RuHCl6 (C2/m, no. 12), at a pressure of 2 GPa / r²SCAN+rVV10 / magnetic moment 0.00 μB per atom
Cs4CuAu2Ag (Pmm2, no. 25) / DFT-r2SCAN / computed band gap 0.00 eV
Ca2YS3 (P-3m1), -1.5% uniaxial strain along [0001] / DFT (LDA) / volume 20.8 Å³ per atom
MoPd4 (R-3m) / SevenNet-0 (machine-learned potential) / volume 15.4 Å³ per atom
MgZn3S3Se (P3m1, no. 156) / DFT-PBEsol / lowest optical phonon at the zone centre (negative if imaginary) 49.87 cm⁻¹ / mean lattice thermal conductivity at 300 K 12.61 W/(m K) / lattice thermal conductivity across the c axis at 300 K 14.32 W/(m K) / lattice thermal conductivity along the c axis at 300 K 9.203 W/(m K) / mean lattice thermal conductivity at 300 K with a single isotope of each element 13.10 W/(m K)
BaAl3 (Pmmm, no. 47) / DFT-HSE06 / density of states within about 0.2 eV of the Fermi level 0.259 states/eV per atom
FeNiCu2 (P4mm) / DFT-r2SCAN / magnetic moment 0.87 μB per atom
LuScO2 (R-3m, no. 166) / SevenNet-l3i5 (machine-learned potential) / lowest optical phonon at the zone centre (negative if imaginary) 108.1 cm⁻¹
Cd2HgZnSe4 (Cm, no. 8) / DFT-r2SCAN / lowest optical phonon at the zone centre (negative if imaginary) 23.26 cm⁻¹
Sr2MgAl (P4mm, no. 99) / SevenNet-0 (machine-learned potential) / elastic constant C44 5.94 GPa / Poisson's ratio (Hill average) 0.301 / longitudinal speed of sound in a polycrystal 3.049 km/s / transverse speed of sound in a polycrystal 1.628 km/s / elastic Debye temperature 164.8 K
TiV5Al2C4 (P3m1, no. 156) / PET-OMAD-S (machine-learned potential) / elastic constant C44 143.7 GPa / Poisson's ratio (Hill average) 0.217 / longitudinal speed of sound in a polycrystal 8.345 km/s / transverse speed of sound in a polycrystal 5.015 km/s / elastic Debye temperature 742.2 K
Cu6SnTeSe4S4 (Imm2) / vdW-DF2 / density of states within about 0.4 eV of the Fermi level 0.401 states/eV per atom
silicon dioxide (I-4, no. 82) / MACE-MPA-0+D3(BJ) (machine-learned potential) (remark: doubtful) / formation energy -2.98 eV per atom; vs measured: SiO2 (amorphous, glass): formation enthalpy -3.1213 eV/atom
AlLa (Pm-3m, no. 221) / DFT-HSE06 / volume 27.5 Å³ per atom
Nb2PtAu (Cmmm, no. 65) / HISS / density of states within about 0.2 eV of the Fermi level 0.419 states/eV per atom / mean Fermi velocity 6.308 10⁵ m/s
MnVF6 (R-3, no. 148) / DFT-HSE06 / largest spin moment on one atom 4.585 μB